[HSE06] Ca3N2 (space group C2/m): calculated min. direct gap = 2.48 eV; vs measured: Ca3N2 (α, anti-bixbyite, Ia-3): band gap 1.55 eV
[r²SCAN+rVV10] As₂In₂ORb₂ (space group P6₃/mmc): calculated min. direct gap = 0.34 eV
[HSE06] H₁₁N₂O₈PS (space group Pc): calculated min. direct gap = 7.34 eV
[HSE06] tellurium disulfide (space group R3̄m): calculated min. direct gap = 0.89 eV
[HSE06] Rb₂CdF₄ (rubidium cadmium fluoride) (space group I4/mmm): calculated min. direct gap = 7.01 eV
[HSE06] half-Heusler PdSnTi: calculated min. direct gap = 1.64 eV, calculated Eg (with SOC) = 0.71 eV
[HSE06] PbMg₂Cl₆ (lead magnesium chloride) (space group P3̄1m): calculated min. direct gap = 4.87 eV, calculated Eg (with SOC) = 4.35 eV
[HSE06] Ag₂CdSnTe₄ (silver cadmium tin telluride) (space group I4̄): calculated min. direct gap = 0.77 eV
[HSE06] AsInTeZn (space group R3m): calculated min. direct gap = 1.02 eV
[HSE06] MgCr3VS8 (space group R3m): calculated min. direct gap = 1.13 eV
[HSE06] NaAlTe₂ (sodium aluminum telluride) (space group I4/mcm): calculated min. direct gap = 2.03 eV
[HSE06] GaAlTe₃ (gallium aluminum telluride) (space group Cc): calculated min. direct gap = 1.84 eV, calculated Eg (with SOC) = 1.22 eV
[HSE06] yttrium borate (space group Pnma): calculated min. direct gap = 6.56 eV, calculated Eg (with SOC) = 6.54 eV, mass density = 4.59 g cm⁻³, ΔE vs. competing phases = 83 meV per atom
[HSE06] CaSc₂F₈ (calcium scandium fluoride) (space group I4̄2m): calculated min. direct gap = 9.06 eV
[HSE06] S₃SeZn₄ (space group R3m): calculated min. direct gap = 2.72 eV, calculated Eg (with SOC) = 2.60 eV
[HSE06] HgBeTe2 (space group I-42d): calculated min. direct gap = 1.91 eV